- amorphous oxide of In and Ga in the atomic ratio 2:1, O atom (of a hydroxyl; neighbours In at 2.08 Å (which has 6 O), In at 2.18 Å (5 O); H at 0.995 Å; 1.0 Å from the defect) at interstitial H (charge -1; as a hydroxyl; nearest metals In at 2.5 Å, Ga at 2.5 Å, In at 2.6 Å, In at 2.6 Å and In at 2.9 Å): LAK ΔSCF on r2SCAN geometries (remark: a learned potential made the glass; it may ionize in a larger cell; metals trap two of the electrons, and in HSE06 such forms are almost never as stable as charge +1; includes a lasting rearrangement of the glass; without the cell's charged background, about 0.2 eV higher per unit of positive charge) core-level O 1s binding-energy shift (relative to its element's mean in the defect-free film) 0.50 eV
- amorphous InGaZnO4 (cooled at 3 K/ps), O atom (neighbours Ga at 1.82 Å (which has 4 O), Zn at 1.92 Å (4 O), Zn at 1.99 Å (4 O); 2.47 Å from the defect) at interstitial H (charge -1; as H on metal; nearest metals Zn at 1.7 Å, In at 2.0 Å, Ga at 2.4 Å, Zn at 3.0 Å and Ga at 3.1 Å): r2SCAN ΔSCF (remark: not checked against measurements; a learned potential made the glass; usually not the lowest form at this charge; without the cell's charged background, about 0.2 eV higher per unit of positive charge) core-level O 1s binding-energy shift (relative to its element's mean in the defect-free film) -0.54 eV
- a-Al2O3 on a-InGa3Zn2O8, O atom (bonded to 1 H at 0.99 Å, 1 Al at 1.83 Å and 1 Ga at 1.96 Å; bonded to the added H; at the interface) at an O vacancy with added 2 H (charge +4; 0.7 Å into the amorphous InGa3Zn2O8 from the interface) in a stack: HSE06 ΔSCF (remark: atoms' shifts narrowly missed their lab check; one small model of the interface; includes a wider rearrangement of the stack; the passivant doesn't stay bonded at the defect) core-level O 1s binding-energy shift (relative to the mean line inside the amorphous InGa3Zn2O8 without the defect) 2.71 eV
- a-Hf0.5Zr0.5O2 on a-SiO2, O atom (bonded to 1 Si at 1.61 Å and 1 Zr at 1.95 Å with an angle of 159°; 0.1 Å into the amorphous Hf0.5Zr0.5O2 from the interface) in a stack: HSE06 ΔSCF (remark: atoms' shifts narrowly missed their lab check; one small model of the interface) core-level O 1s binding-energy shift (relative to the mean line inside the amorphous Hf0.5Zr0.5O2) 0.07 eV
- (101)-oriented α-cristobalite SiO2 with a single-silanol surface concentration of 4.9 × 10¹⁴ cm⁻², O atom (in C6H17N2OZr; bonded to H and Zr; accepting an H bond from O) of the adsorbed product of the step O-Zr(NEtMe)3* + H2O → O-Zr(NEtMe)2(OH)* + HNEtMe (earlier: Zr(NEtMe)4 binds at O-H and loses NEtMe as HNEtMe), coverage 0.61 per nm²: PBEsol ΔSCF on r2SCAN+rVV10 geometries (remark: not checked against measurements; the product may have lower forms) core-level O 1s binding-energy shift (relative to O bonded to 2 H in gaseous H2O) -2.90 eV
- La-doped HfO2/SiO2 gate stack on Si(001), O atom (bonded to 2 Si at 1.62 to 1.64 Å with an angle of 141°; 3.0 Å into the amorphous SiO2 from the Si/SiO2 interface at the channel's lower face) in a stack: PBEsol ΔSCF on HSE06 geometries (remark: atoms' shifts narrowly missed their lab check; one small model of the interface) core-level O 1s binding-energy shift (relative to the mean line inside the amorphous SiO2 on the channel's upper face) -0.06 eV, initial-state part of the O 1s shift (relative to the mean line inside the amorphous SiO2 on the channel's upper face) 0.06 eV, final-state (screening) part of the O 1s shift (relative to the mean line inside the amorphous SiO2 on the channel's upper face) -0.12 eV
- amorphous oxide of In and Ga in the atomic ratio 3:1, O atom (neighbours In at 2.12 Å (which has 5 O), In at 2.15 Å (5 O), In at 2.20 Å (5 O), In at 2.27 Å (6 O)), defect-free, quenched sample 4: HSE06 ΔSCF on r2SCAN geometries (remark: not checked against measurements; a learned potential made the glass) core-level O 1s binding-energy shift (relative to its element's mean in the defect-free film) 0.32 eV
- amorphous In-Ga-Zn-O (In:Ga:Zn = 1:3:6), O atom (of a hydroxyl; neighbours Ga at 1.93 Å (which has 5 O), Zn at 1.93 Å (4 O); H at 0.966 Å; 0.97 Å from the defect) at interstitial H (charge -1; as a hydroxyl; nearest metals Zn at 2.4 Å, Ga at 2.4 Å, Zn at 2.6 Å, Ga at 2.9 Å and Zn at 3.2 Å): HSE06 ΔSCF on r2SCAN geometries (remark: a learned potential made the glass; it may ionize in a larger cell; metals trap two of the electrons, and in HSE06 such forms are almost never as stable as charge +1; without the cell's charged background, about 0.2 eV higher per unit of positive charge) core-level O 1s binding-energy shift (relative to its element's mean in the defect-free film) 1.24 eV
- amorphous HfO2 with 6.7 OH groups/nm², O atom (bonded to C, and to Hf of the surface) of intact adsorbed tBuCOOH, coverage 0.84 per nm²: HSE06 ΔSCF on r2SCAN+rVV10 geometries (remark: not checked against measurements; one small patch, and a learned potential made the glass; at best metastable, as a reacted form is lower) core-level O 1s binding-energy shift (relative to O bonded to C in gaseous tBuCOOH) -0.75 eV
- monoclinic ZrO2 (P2_1/c, monoclinic), complex formed by a F interstitial defect and a Si-on-Zr substitution (F_i–Si_Zr), charge -1, atom: O with 1 Si at 1.60 Å and 2 Zr at 2.14 to 2.23 Å, 1.6 Å from the defect: PBEsol ΔSCF on r2SCAN geometries (remark: such values missed their lab check) core-level O 1s binding-energy shift (relative to the same site in the perfect crystal) 1.25 eV, core-level O 1s binding-energy shift (relative to the mean over O's sites in the perfect crystal) 1.02 eV
- Si(100)-(2×1), with one OH and one H on each dimer, and every OH on the same side of the row, O atom (bonded to C and Al; accepting an H bond from O) of intact adsorbed AlMe2(OiPr), coverage 0.85 per nm²: HSE06 ΔSCF on r2SCAN+rVV10 geometries (remark: not checked against measurements) core-level O 1s binding-energy shift (relative to O bonded to C and Al in gaseous AlMe2(OiPr)) -1.45 eV
- amorphous oxide of In and Ga in the atomic ratio 1:2, O atom (of a hydroxyl; neighbours In at 2.13 Å (which has 6 O), In at 2.19 Å (5 O), In at 2.30 Å (6 O); H at 1.000 Å; 1.0 Å from the defect) at interstitial H (charge +1; as a hydroxyl; nearest metals Ga at 2.5 Å, In at 2.6 Å, In at 2.6 Å, In at 2.9 Å and In at 2.9 Å): LAK ΔSCF on r2SCAN geometries (remark: a learned potential made the glass; includes a lasting rearrangement of the glass; without the cell's charged background, about 0.2 eV higher per unit of positive charge) core-level O 1s binding-energy shift (relative to its element's mean in the defect-free film) 1.22 eV
- SiO2 on Si(001) under 1.5% biaxial tension, O atom (bonded to 2 Si at 1.63 to 1.65 Å with an angle of 132°; 3.1 Å from the defect's centre; 1.4 Å into the amorphous SiO2 from the interface) at a Si dangling bond (backed by three Si, a centre of the Pb family) (charge 0; spin moment 1 μB; 0.9 Å into the Si from the interface) in a stack: PBEsol ΔSCF on HSE06 geometries (remark: atoms' shifts narrowly missed their lab check; one small model of the interface; the mean of any spin-split line) core-level O 1s binding-energy shift (relative to the same atom without the defect) -0.05 eV
- amorphous SiO2 on amorphous InGaZnO4, O atom (bonded to 2 Si at 1.59 to 1.61 Å with an angle of 134°; 5.6 Å into the amorphous SiO2 from the interface) in a stack: PBEsol ΔSCF on HSE06 geometries (remark: atoms' shifts narrowly missed their lab check; one small model of the interface; includes this model's interface dipole) core-level O 1s binding-energy shift (relative to the mean line inside the amorphous InGaZnO4) 1.41 eV, initial-state part of the O 1s shift (relative to the mean line inside the amorphous InGaZnO4) -0.56 eV, final-state (screening) part of the O 1s shift (relative to the mean line inside the amorphous InGaZnO4) 1.97 eV
- Al2O3-on-Al0.25Ga0.75N heterostructure with (0001) substrate orientation, O atom (bonded to 2 Al at 1.70 to 1.73 Å with an angle of 133°; 1.5 Å from the defect's centre; 4.9 Å into the amorphous Al2O3 from the interface at the Ga face (0001) of Al0.25Ga0.75N) at an O vacancy (charge +1; spin moment 1 μB; 4.8 Å into the amorphous Al2O3 from the interface at the Ga face (0001) of Al0.25Ga0.75N) in a stack: PBEsol ΔSCF on HSE06 geometries (remark: atoms' shifts narrowly missed their lab check; one small model of the interface; the glass has partly ordered; the mean of any spin-split line; atoms move off their sites) core-level O 1s binding-energy shift (relative to the mean line inside the amorphous Al2O3 without the defect) -0.64 eV
- amorphous In-Ga-Zn-O (In:Ga:Zn = 1:1:2), O atom (neighbours Ga at 1.83 Å (which has 4 O), Ga at 1.84 Å (4 O), In at 2.32 Å (5 O); 2.65 Å from the defect) at interstitial H (charge -1; as H on metal; nearest metals Zn at 1.7 Å, In at 1.9 Å, Zn at 3.2 Å, Ga at 3.3 Å and Ga at 3.3 Å): r2SCAN ΔSCF (remark: not checked against measurements; a learned potential made the glass; usually not the lowest form at this charge; without the cell's charged background, about 0.2 eV higher per unit of positive charge) core-level O 1s binding-energy shift (relative to its element's mean in the defect-free film) 0.17 eV
- amorphous In-Ga-Zn oxide (In:Ga:Zn = 2:3:1), O atom (of a hydroxyl; neighbours In at 2.18 Å (which has 6 O), In at 2.35 Å (6 O), In at 2.36 Å (6 O); H at 0.974 Å; 0.97 Å from the defect) at interstitial H (charge +1; as a hydroxyl; nearest metals In at 2.7 Å, In at 2.8 Å, In at 2.9 Å, In at 2.9 Å and In at 3.0 Å): HSE06 ΔSCF on r2SCAN geometries (remark: a learned potential made the glass; without the cell's charged background, about 0.2 eV higher per unit of positive charge) core-level O 1s binding-energy shift (relative to its element's mean in the defect-free film) 1.47 eV
- α-Al2O3, Ru interstitial defect (Ru_i), charge +2, atom: O with 4 Al at 1.89 to 2.07 Å and 1 Ru at 2.05 Å, 2.0 Å from the defect: r2SCAN ΔSCF (remark: such values missed their lab check) core-level O 1s binding-energy shift (relative to the perfect crystal) 1.22 eV, initial-state part of the O 1s shift (relative to the perfect crystal) 1.73 eV, final-state (screening) part of the O 1s shift (relative to the perfect crystal) -0.51 eV
- amorphous In-Ga-Zn-O (In:Ga:Zn = 3:1:2), O atom (neighbours Zn at 1.93 Å (which has 4 O), Zn at 2.11 Å (4 O), In at 2.18 Å (5 O), In at 2.33 Å (5 O); 2.49 Å from the defect) at an O vacancy (charge +2; the missing O was bonded to 1 In and 3 Zn; nearest metals Zn at 2.2 Å, In at 2.3 Å, Zn at 2.5 Å, Zn at 2.5 Å and Zn at 3.4 Å): HSE06 ΔSCF on r2SCAN geometries (remark: not checked against measurements; a learned potential made the glass; without the cell's charged background, about 0.2 eV higher per unit of positive charge) core-level O 1s binding-energy shift (relative to its element's mean in the defect-free film) 0.21 eV
- amorphous In-Ga-Zn oxide (In:Ga:Zn = 1:2:1), O atom (neighbours Ga at 1.81 Å (which has 4 O), Zn at 1.94 Å (5 O), Zn at 2.10 Å (4 O); 3.42 Å from the defect) at interstitial H (charge -1; as H on metal; nearest metals Zn at 1.8 Å, In at 1.9 Å, Zn at 2.8 Å, Ga at 3.0 Å and Zn at 3.2 Å): HSE06 ΔSCF on r2SCAN geometries (remark: not checked against measurements; a learned potential made the glass; usually not the lowest form at this charge; includes a lasting rearrangement of the glass; without the cell's charged background, about 0.2 eV higher per unit of positive charge) core-level O 1s binding-energy shift (relative to its element's mean in the defect-free film) -0.89 eV
- HfO2 (amorphous) contacted on both sides by TiN(001), O atom (bonded to 3 Hf at 1.95 to 2.19 Å; 2.3 Å from the defect's centre; 3.9 Å into the amorphous HfO2 from the electrode's outer plane) at interstitial O (1.7 Å into the amorphous HfO2 from the electrode's outer plane) in a stack: PBEsol ΔSCF on r2SCAN geometries (remark: atoms' shifts narrowly missed their lab check; one small model of the interface; the stack has a lower, rebuilt form; includes a wider rearrangement of the stack; atoms move off their sites) core-level O 1s binding-energy shift (relative to the same atom without the defect) -0.40 eV, initial-state part of the O 1s shift (relative to the same atom without the defect) -0.74 eV, final-state (screening) part of the O 1s shift (relative to the same atom without the defect) 0.34 eV
- amorphous In-Ga-Zn-O (In:Ga:Zn = 2:2:1), hydroxyl's O at interstitial H (charge -1; with two electrons trapped on metals): LAK ΔSCF on r2SCAN geometries (remark: a learned potential made the glass; without the cell's charged background, about 0.2 eV higher per unit of positive charge; some sites may ionize in a larger cell; some sites aren't minima in HSE06; some sites include a lasting rearrangement of the glass; most sites are probably less stable than at charge +1) core-level O 1s binding-energy shift (relative to its element's mean in the defect-free film, mean over the 6 sites where it's bonded to 3 In) 0.94 eV, core-level O 1s binding-energy shift (relative to its element's mean in the defect-free film, mean over the 4 sites where it's bonded to 1 In and 1 Ga) 1.42 eV, core-level O 1s binding-energy shift (relative to its element's mean in the defect-free film, mean over the 4 sites where it's bonded to 1 In, 1 Ga and 1 Zn) 1.35 eV
- amorphous Al2O3 with an orthorhombic Hf0.5Zr0.5O2(100) overlayer, O atom (bonded to 3 Al at 1.73 to 1.95 Å; 4.5 Å into the amorphous Al2O3 from the interface) in a stack: HSE06 ΔSCF (remark: atoms' shifts narrowly missed their lab check; one small model of the interface; the alloy is an ordered stand-in; includes this model's interface dipole) core-level O 1s binding-energy shift (relative to the mean line inside the orthorhombic Hf0.5Zr0.5O2) 0.75 eV
- a-Al2O3 on a-In3GaZn2O8, O atom (bonded to 1 Al at 1.90 Å and 2 In at 2.00 to 2.10 Å; 2.8 Å from the defect's centre; 0.6 Å into the amorphous In3GaZn2O8 from the interface) at an O vacancy with added F (charge +1; 2.6 Å into the amorphous In3GaZn2O8 from the interface) in a stack: r2SCAN ΔSCF on HSE06 geometries (remark: atoms' shifts narrowly missed their lab check; one small model of the interface) core-level O 1s binding-energy shift (relative to the mean line inside the amorphous In3GaZn2O8 without the defect) 0.30 eV